Calculated properties

Task: estimate the r²SCAN+rVV10 result for P42/mnm TaO2(100) on Cmcm SnSe(111) (remark: this method failed a lab check: work of separation).
Answer: W_sep 0.574 J/m^2